Crystal & Space group & Functional & Result \\
\hline
K$_{4}$HCl$_{2}$F & #10 & r2SCAN+rVV10 & nearest neighbours (K–F) 2.76 Å; nearest neighbours (K–H) 2.82 Å; nearest neighbours (K–Cl) 3.03 Å \\
C$_{10}$H$_{8}$F$_{2}$O$_{2}$ & #2 & r2SCAN+rVV10 & nearest neighbours (C–H) 1.08 Å; nearest neighbours (C–O) 1.22 Å; nearest neighbours (C–F) 1.36 Å; nearest neighbours (C–C) 1.47 Å \\
SrSbAs & #8 & r2SCAN+rVV10 & nearest neighbours (Sb–As) 2.71 Å; nearest neighbours (Sr–As) 3.23 Å \\
LiY(CO3)2 & C2/c & DFT-r2SCAN & nearest neighbours (C–O) 1.27 Å; nearest neighbours (Li–O) 1.85 Å; nearest neighbours (Y–O) 2.36 Å \\